Simulation summary

crystal, space group, theory, E_form [eV/atom]
ytterbium manganese iridium germanide YbMnIrGe2, I-4m2, DFT (r2SCAN), -0.68
SrNiH4, Cmcm, DFT (r2SCAN), -0.43
K3Sc2InTe6, C2/m, r2SCAN+rVV10, -1.23
Sr4Fe2WMoO12, P-1, r2SCAN+U, -2.62
Ra3Fe3TaSi2O14, P321, r2SCAN+U, -2.77
intermetallic SmAuSn, P6_3mc, DFT (r2SCAN), -0.94
LiEuGdTe3, C2/m, r2SCAN+rVV10, -1.63
NbV2Ru3, Pmma, DFT (r2SCAN), -0.27
scandium oxide Sc2O, P-3m1, DFT (r2SCAN), -2.11
intermetallic Ta6CoRu5, C2/m, DFT (r2SCAN), -0.36
Zr4CS, C2/m, DFT (r2SCAN), -0.95
intermetallic Fe3PdPt2, Imma, DFT (r2SCAN), -0.27